[HSE06] tetragonal Yb2SnGe2 in P4/mbm, no. 127: density of electronic states g(E) within roughly 0.4 eV on either side of the Fermi level = 0.353 states/eV per atom
[HSE06] orthorhombic LuAlSi in Cmcm, no. 63, point defect V_Al^{0}, 36-atom cell: density of electronic states g(E) within roughly 0.4 eV on either side of the Fermi level = 0.268 states/eV per atom
[r2SCAN] tetragonal HfZrAg in P4/nmm, no. 129, point defect Zn_Ag, 1 in 8: density of electronic states g(E) within roughly 0.4 eV on either side of the Fermi level = 0.876 states/eV per atom
[mBEEF] triclinic YRuAl11 in P-1, no. 2, point defect V_Al^{0} (next to 8 Al and 2 Ru), 26-atom cell: density of electronic states g(E) within roughly 0.4 eV on either side of the Fermi level = 0.374 states/eV per atom